Computed values

Calculations on a zinc substitutional on platinum in L12 PtAu3 (1 in 8) with DFT-PBEsol yield a N(E) within ~0.4 eV of EF of 0.361 states/eV per atom. With DFT-r2SCAN, we obtain for Mg substituting for Ti in α-Ti in P63/mmc (6.25% Mg) a N(E) within ~0.4 eV of EF of 1.081 states/eV per atom. With DFT-PBE, we obtain for rock-salt HfN in Fm-3m a N(E) within ~0.4 eV of EF of 0.295 states/eV per atom. With DFT-PBEsol, we obtain for zirconium nitride in P63/mmc, #194 (under +1.5% of biaxial strain in the (0001) plane) a N(E) within ~0.4 eV of EF of 0.254 states/eV per atom.